Si(110) covered with hydrogen except at the reacting site, band of the symmetric Si-H stretch of SiH3 bonded to Si (one mode per cell) at the reacting site after the step SiH3Cl(g) → SiH3* + Cl* (at two bonded surface atoms (bare Si and bare Si)), 1.3 nm² cell
functional: PBEsol
remark: not checked against measurements; the product may have lower forms
infrared intensity I⊥ (per cell, field perpendicular to the surface plane): 15 km/mol

α-cristobalite SiO₂(101) slab bearing 4.9 single silanols (≡Si-OH) per square nanometer of surface, band of the O-H stretch of weakly hydrogen-bonded OH bonded to Si (the higher in wavenumber of 2 such; 2 modes per cell) at the reacting site before the step O-HfCl3* + N2H4 → O-HfCl2(NHNH2)* + HCl (earlier: HfCl4 binds at O-H and loses Cl as HCl), 1.6 nm² cell
functional: rev-vdW-DF2
remark: not checked against measurements
infrared intensity I⊥ (per cell, field perpendicular to the surface plane): 77 km/mol